At the r2SCAN level, Sn4As3P (P4/mmm) shows a C11 of 129 GPa, a C12 of 62.3 GPa, a C13 of 30.2 GPa, a C33 of 158 GPa, a C44 of 34.1 GPa and a C66 of 64.6 GPa.